Crystal & Space group & Theory & Remark & Formation energy from the elements [eV atom⁻¹] \\
\hline
GaAlO3 & R32 & revPBE & doubtful: it includes the strain energy of another functional's geometry & -2.2 \\